First-principles data

Crystal  Symmetry  Case  Method  Calculated direct band gap [eV]  experiment
As2Te3  P21/c  no spin  r2SCAN+rVV10  0.95  As2Te3 (P21/c): band gap 1.0 eV